| compound | case | functional | remark | O 1s BE shift (initial state only) vs. mean O BE of the defect-free film [eV] | O 1s BE shift (initial state only, same atom, defective minus pristine) [eV] |
|---|---|---|---|---|---|
| amorphous In-Ga-Zn oxide (In:Ga:Zn = 1:3:2) | O atom (bonded to 1 In and 2 Ga; 2.97 Å from the defect) at an O vacancy holding one H (charge +1; as H on metal; the missing O was bonded to 2 In and 1 Ga; nearest metals Ga at 1.8 Å, In at 2.1 Å, In at 2.2 Å, Ga at 3.1 Å and Ga at 3.2 Å) | r2SCAN | not checked against measurements; a learned potential made the glass; without the cell's charged background, about 0.2 eV higher per unit of positive charge; with the core hole its sign may differ | 0.39 | 0.26 |
| a-In–Ga–Zn–O with cation ratio In:Ga:Zn = 3:1:2 | O atom (bonded to 3 In and 1 Zn; 2.74 Å from the defect) at an O vacancy (charge 0; the missing O was bonded to 3 In; nearest metals In at 1.3 Å, In at 1.9 Å, In at 2.6 Å, In at 3.6 Å and Zn at 3.8 Å) | r2SCAN | not checked against measurements; a learned potential made the glass; with the core hole its sign may differ | 0.05 | 0.12 |
| low-density non-crystalline InGaZnO4 (mass density 5.53 g/cm³) | O atom (bonded to 1 In, 1 Ga and 2 Zn; 2.69 Å from the defect) at an O vacancy holding two H (charge +2; as one H on metal and a hydroxyl; the missing O was bonded to 1 In and 2 Ga; nearest metals Ga at 1.7 Å, In at 2.2 Å, Ga at 2.5 Å, Zn at 3.0 Å and Ga at 3.5 Å) | r2SCAN | not checked against measurements; a learned potential made the glass; without the cell's charged background, about 0.2 eV higher per unit of positive charge; with the core hole its sign may differ | 0.52 | 0.24 |
| a-In–Ga–Zn–O with cation ratio In:Ga:Zn = 2:1:1 | O atom (bonded to 1 In and 2 Ga; 3.35 Å from the defect) at interstitial H (charge +1; as a hydroxyl; nearest metals Ga at 2.4 Å, In at 2.7 Å, In at 2.8 Å, Ga at 2.9 Å and Zn at 3.0 Å) | r2SCAN | not checked against measurements; a learned potential made the glass; without the cell's charged background, about 0.2 eV higher per unit of positive charge; with the core hole its sign may differ | 0.42 | 0.06 |
| amorphous In-Ga-Zn oxide (In:Ga:Zn = 5:1:6) | O atom (bonded to 1 In and 2 Zn; 3.16 Å from the defect) at interstitial H (charge -1; as a hydroxyl; nearest metals Zn at 2.5 Å, In at 2.6 Å, In at 2.6 Å, Ga at 2.7 Å and Zn at 2.9 Å) | r2SCAN | not checked against measurements; a learned potential made the glass; it may ionize in a larger cell; metals trap two of the electrons, and in HSE06 such forms are almost never as stable as charge +1; without the cell's charged background, about 0.2 eV higher per unit of positive charge; with the core hole its sign may differ | -0.67 | -0.26 |
| a-In–Ga–Zn–O with cation ratio In:Ga:Zn = 3:1:1 | O atom (bonded to 3 In; 3.19 Å from the defect) at interstitial H (charge -1; as H on metal; nearest metals In at 1.8 Å, In at 2.2 Å, Ga at 2.9 Å, In at 3.0 Å and Zn at 3.7 Å) | r2SCAN | not checked against measurements; a learned potential made the glass; usually not the lowest form at this charge; includes a lasting rearrangement of the glass; without the cell's charged background, about 0.2 eV higher per unit of positive charge; with the core hole its sign may differ | -0.41 | 0.03 |
| amorphous oxide of In and Ga in the atomic ratio 1:2 | O atom (bonded to 2 In and 1 Ga; 3.29 Å from the defect) at interstitial H (charge -1; as a hydroxyl; nearest metals In at 2.6 Å, In at 2.7 Å, Ga at 2.9 Å, Ga at 3.0 Å and Ga at 3.2 Å) | r2SCAN | not checked against measurements; a learned potential made the glass; metals trap two of the electrons, and in HSE06 such forms are almost never as stable as charge +1; includes a lasting rearrangement of the glass; without the cell's charged background, about 0.2 eV higher per unit of positive charge; with the core hole its sign may differ | 0.00 | -0.12 |
| amorphous In-Ga-Zn oxide (In:Ga:Zn = 1:1:2) | O atom (bonded to 1 Ga and 3 Zn; 3.26 Å from the defect) at interstitial H (charge +1; as a hydroxyl; nearest metals Zn at 2.3 Å, Zn at 2.5 Å, Ga at 2.5 Å, In at 2.9 Å and Ga at 3.0 Å) | r2SCAN | not checked against measurements; a learned potential made the glass; without the cell's charged background, about 0.2 eV higher per unit of positive charge; with the core hole its sign may differ | -0.06 | 0.02 |
| a-In–Ga–Zn–O with cation ratio In:Ga:Zn = 5:1:3 | O atom (neighbours Zn at 1.95 Å (which has 4 O), In at 2.14 Å (6 O), In at 2.17 Å (5 O), In at 2.19 Å (6 O); 2.89 Å from the defect) at an O vacancy holding two H (charge 0; as two H on metals; the missing O was bonded to 2 In and 1 Zn; nearest metals In at 2.1 Å, In at 2.1 Å, Zn at 2.2 Å, In at 3.2 Å and Zn at 3.2 Å) | r2SCAN | not checked against measurements; a learned potential made the glass; with the core hole its sign may differ | -0.09 | -0.61 |
| a-In–Ga–Zn–O with cation ratio In:Ga:Zn = 2:1:3 | O atom (bonded to 1 In, 1 Ga and 1 Zn; to 2 In, 1 Ga and 1 Zn without the defect; 2.63 Å from the defect) at an O vacancy holding one H (charge -1; as H on metal; the missing O was bonded to 2 In, 1 Ga and 1 Zn; nearest metals In at 2.1 Å, Zn at 2.1 Å, Ga at 2.1 Å, In at 2.2 Å and Zn at 3.3 Å) | r2SCAN | not checked against measurements; a learned potential made the glass; metals trap two of the electrons, and in HSE06 such forms are almost never as stable as charge +1; includes a lasting rearrangement of the glass; without the cell's charged background, about 0.2 eV higher per unit of positive charge; with the core hole its sign may differ | -0.37 | -0.34 |
| amorphous oxide of In and Zn in the atomic ratio 1:2 | O atom (bonded to 2 In and 2 Zn; 3.73 Å from the defect) at an O vacancy holding one H (charge -1; as H on metal; the missing O was bonded to 4 In; nearest metals In at 1.9 Å, In at 2.2 Å, In at 2.3 Å, In at 2.7 Å and Zn at 2.9 Å) | r2SCAN | not checked against measurements; a learned potential made the glass; it may ionize in a larger cell; metals trap two of the electrons, and in HSE06 such forms are almost never as stable as charge +1; without the cell's charged background, about 0.2 eV higher per unit of positive charge; with the core hole its sign may differ | -0.27 | -0.05 |
| amorphous In-Ga oxide (In:Ga = 1:5) | O atom (bonded to 1 In and 2 Ga; 3.23 Å from the defect) at an O vacancy holding one H (charge -1; as H on metal; the missing O was bonded to 3 Ga; nearest metals Ga at 2.1 Å, Ga at 2.2 Å, Ga at 2.3 Å, Ga at 3.1 Å and Ga at 3.7 Å) | r2SCAN | not checked against measurements; a learned potential made the glass; metals trap two of the electrons, and in HSE06 such forms are almost never as stable as charge +1; includes a lasting rearrangement of the glass; without the cell's charged background, about 0.2 eV higher per unit of positive charge; with the core hole its sign may differ | 0.31 | -0.05 |
| amorphous oxide of In and Ga in the atomic ratio 1:1 | O atom (bonded to 4 In; 2.99 Å from the defect) at an O vacancy holding one H (charge +1; as H on metal; the missing O was bonded to 3 In and 1 Ga; nearest metals Ga at 1.8 Å, In at 2.3 Å, In at 2.4 Å, Ga at 3.2 Å and In at 3.3 Å) | r2SCAN | not checked against measurements; a learned potential made the glass; without the cell's charged background, about 0.2 eV higher per unit of positive charge; with the core hole its sign may differ | 0.34 | 0.17 |
| amorphous In-Ga-Zn oxide (In:Ga:Zn = 2:2:1) | O atom (bonded to 1 In and 2 Ga; 3.27 Å from the defect) at interstitial H (charge -1; as H on metal; nearest metals Ga at 1.6 Å, In at 1.9 Å, Ga at 2.7 Å, Zn at 3.1 Å and Ga at 3.2 Å) | r2SCAN | not checked against measurements; a learned potential made the glass; usually not the lowest form at this charge; without the cell's charged background, about 0.2 eV higher per unit of positive charge; with the core hole its sign may differ | -0.45 | -0.08 |
| amorphous In-Zn oxide (In:Zn = 5:1) | O atom (bonded to 4 In; 2.79 Å from the defect) at interstitial H (charge -1; as H on metal; nearest metals In at 1.9 Å, In at 2.0 Å, In at 2.2 Å, In at 3.2 Å and Zn at 3.3 Å) | r2SCAN | not checked against measurements; a learned potential made the glass; usually not the lowest form at this charge; without the cell's charged background, about 0.2 eV higher per unit of positive charge; with the core hole its sign may differ | 0.02 | -0.21 |
| a-In–Ga–Zn–O with cation ratio In:Ga:Zn = 4:1:1 | O atom (bonded to 3 In and 1 Zn; 3.65 Å from the defect) at interstitial H (charge +1; as a hydroxyl; nearest metals Zn at 2.2 Å, Zn at 2.3 Å, In at 2.7 Å, In at 2.7 Å and In at 2.8 Å) | r2SCAN | not checked against measurements; a learned potential made the glass; includes a lasting rearrangement of the glass; without the cell's charged background, about 0.2 eV higher per unit of positive charge; with the core hole its sign may differ | 0.11 | -0.18 |